[PBEsol+DMFT at 600 K with a fixed double counting, paramagnetic] Mn3C in Pnma: paramagnet's gap by DMFT = 0.0 eV, mass enhancement by DMFT = 3.48, electronic heat capacity coefficient γ by DMFT, per formula unit = 46.7 mJ/(mol K²), largest instantaneous local moment along one axis by DMFT = 2.69 μB, paramagnet's largest lasting local moment along one axis by DMFT = 1.84 μB
[PBEsol+DMFT at 600 K with a fixed double counting, paramagnetic] tetragonal B2Mn2Si in P4/mbm: paramagnet's gap by DMFT = 0.0 eV, mass enhancement by DMFT = 2.84, electronic heat capacity coefficient γ by DMFT, per formula unit = 53.9 mJ/(mol K²), largest instantaneous local moment along one axis by DMFT = 2.09 μB, lasting local moment by DMFT = 1.04 μB
[r2SCAN+DMFT at 600 K, paramagnetic] trigonal Ca2O3V in P-3m1, double counting: following, kelvin: 600: paramagnet's gap by DMFT = 3.4 eV, paramagnet's largest lasting local moment along one axis by DMFT = 2.91 μB, largest instantaneous local moment along one axis by DMFT = 2.99 μB
[PBEsol+DMFT at 600 K with a fixed double counting, paramagnetic] hexagonal As7Cu9La2Mn3 in P-6: paramagnet's gap by DMFT = 0.0 eV, largest instantaneous local moment along one axis by DMFT = 3.91 μB, paramagnet's largest lasting local moment along one axis by DMFT = 3.82 μB
[r2SCAN+DMFT at 600 K with a fixed double counting, paramagnetic] orthorhombic Ca2PtSi2 in Immm, double counting: fixed, bands: r2scan, kelvin: 600: paramagnet's gap by DMFT = 0.0 eV, mass enhancement by DMFT = 1.01, electronic heat capacity coefficient γ by DMFT, per formula unit = 5.5 mJ/(mol K²), lasting local moment by DMFT = 0.02 μB, instantaneous local moment by DMFT = 0.821 μB
[PBEsol+DMFT at 600 K with a fixed double counting, paramagnetic] orthorhombic BN2Ti4 in Cmcm: paramagnet's gap by DMFT = 0.0 eV, mass enhancement by DMFT = 1.16, electronic heat capacity coefficient γ by DMFT, per formula unit = 7.0 mJ/(mol K²), largest instantaneous local moment along one axis by DMFT = 1.52 μB, paramagnet's largest lasting local moment along one axis by DMFT = 0.08 μB
[r2SCAN+DMFT at 600 K with a fixed double counting, paramagnetic] monoclinic B4Co3Fe in Pm, double counting: fixed, bands: r2scan, kelvin: 600: paramagnet's gap by DMFT = 0.0 eV
[r2SCAN+DMFT at 600 K, paramagnetic] Li2RhO3 in C2/m: paramagnet's gap by DMFT = 0.0 eV
[PBEsol+DMFT at 600 K with a fixed double counting, paramagnetic] tetragonal Cr3GeN in P-42_1m, double counting: fixed, kelvin: 600: paramagnet's gap by DMFT = 0.0 eV, mass enhancement by DMFT = 1.50, electronic heat capacity coefficient γ by DMFT, per formula unit = 18.3 mJ/(mol K²), paramagnet's largest lasting local moment along one axis by DMFT = 0.50 μB, largest instantaneous local moment along one axis by DMFT = 2.02 μB
[r2SCAN+DMFT at 600 K with a fixed double counting, paramagnetic] Hf2Fe3Si in P63/mmc: paramagnet's gap by DMFT = 0.0 eV
[PBEsol+DMFT at 600 K with a fixed double counting, paramagnetic] hexagonal Sn3Ti5 in P6_3/mcm: paramagnet's gap by DMFT = 0.0 eV, mass enhancement by DMFT = 1.32, electronic heat capacity coefficient γ by DMFT, per formula unit = 22.2 mJ/(mol K²), largest instantaneous local moment along one axis by DMFT = 1.70 μB, paramagnet's largest lasting local moment along one axis by DMFT = 0.26 μB
[r2SCAN+DMFT at 600 K with a fixed double counting, paramagnetic] orthorhombic HfNiZr2 in Cmcm, double counting: fixed, bands: r2scan, kelvin: 600: paramagnet's gap by DMFT = 0.0 eV, mass enhancement by DMFT = 1.02